First-principles data

Compound	Space group	System	Method	Result
HP2-silicon disulfide	P21/c, monoclinic	Cr replacing Si (CrSi) (site 2 of 3), 1 of 12 replaced	PBEsol	unit cell dimension a 7.327 angstrom; b lattice parameter 7.492 angstrom; unit-cell edge length c 14.84 angstrom; average bond length at the dopant site (4 nearest neighbors) 2.178 angstrom; volumetric strain based on volume per atom 0.415 %
Fe2Ni3PdPt2	P4mm, tetragonal	Li replacing Ni (LiNi) (next to 4 Fe, 6 Ni and 2 Pd), 1 of 12 replaced	r²SCAN	unit cell dimension a 3.785 angstrom; unit-cell edge length c 7.187 angstrom; average bond length at the dopant site (12 nearest neighbors) 2.599 angstrom; volumetric strain based on volume per atom 0.249 %
SSeTi	-	N replacing S (NS) in a sheet, 1 of 12 replaced	PBEsol	unit cell dimension a 3.399 angstrom; geometric thickness (center to center of the outermost atoms) 3.045 angstrom; average bond length at the dopant site (3 nearest neighbors) 1.907 angstrom; relative change in area per atom -0.884 %
CaCu3Ir4O12	Im-3, cubic	Fe replacing Cu (FeCu), 1 of 6 replaced	r²SCAN	unit cell dimension a 7.462 angstrom; average bond length at the dopant site (4 nearest neighbors) 1.887 angstrom; volumetric strain based on volume per atom 0.673 %
LaMgPt	P4/nmm, tetragonal	Ag replacing Mg (AgMg), 1 of 8 replaced	r²SCAN	unit cell dimension a 4.197 angstrom; unit-cell edge length c 8.001 angstrom; average bond length at the dopant site (8 nearest neighbors) 2.920 angstrom; volumetric strain based on volume per atom -0.376 %
B4FeMo3	Pm, monoclinic	-	PBEsol	unit cell dimension a 4.439 angstrom; b lattice parameter 3.012 angstrom; unit-cell edge length c 5.794 angstrom; density ρ 8.298 g cm⁻³; average nearest-neighbor distance ⟨d_NN⟩ 2.023 angstrom; mean nearest-neighbour (NN) distance of iron for a coordination number of 7 2.238 angstrom
Na5NpO6	C2/m, monoclinic	Mg replacing Na (MgNa) (site 3 of 3), 1 of 15 replaced	PBEsol	unit cell dimension a 5.715 angstrom; b lattice parameter 9.844 angstrom; unit-cell edge length c 5.743 angstrom; average bond length at the dopant site (6 nearest neighbors) 2.175 angstrom; volumetric strain based on volume per atom -2.051 %
AlC3Ta4 MAX phase	-	Au replacing Ta (AuTa) (6-fold site), with 3.12% gold	r²SCAN	unit cell dimension a 3.127 angstrom; unit-cell edge length c 24.26 angstrom; average bond length at the dopant site (6 nearest neighbors) 2.376 angstrom; volumetric strain based on volume per atom 0.573 %
AgScTe2	P2/m, monoclinic	-	PBEsol	unit cell dimension a 7.192 angstrom; b lattice parameter 4.230 angstrom; unit-cell edge length c 7.281 angstrom
marcasite-type osmium ditelluride	-	-	r²SCAN	unit cell dimension a 5.320 angstrom; b lattice parameter 6.436 angstrom; unit-cell edge length c 4.072 angstrom; density ρ 10.61 g cm⁻³; average nearest-neighbor distance ⟨d_NN⟩ 2.642 angstrom; min. internuclear distance 2.642 angstrom
double perovskite Ba2DyO6Sb	-	Mo replacing Sb (MoSb), 1 of 4 replaced	PBEsol	unit cell dimension a 8.397 angstrom; average bond length at the dopant site (6 nearest neighbors) 1.961 angstrom; volumetric strain based on volume per atom -0.506 %
H6Li4Os	R-3c, rhombohedral	-	r²SCAN	unit cell dimension a 8.171 angstrom; unit-cell edge length c 10.02 angstrom